First-principles data

With r²SCAN+rVV10, we obtain for a 5-atom Ru cluster on β-Si3N4(10-10) with 4.5 NH2 and 4.5 NH per nm² (lowest flat-lying form) (remark: the flat form isn't level) a distance to the nearest surface H atom of 2.04 Å, a Q_Bader of the cluster of 0.01 e, a total Hirshfeld spin moment of the cluster of 3.8 μ_B and a cluster adhesion energy referenced to the unrelaxed gas-phase cluster in its supported shape (positive means bound) of 4.03 eV.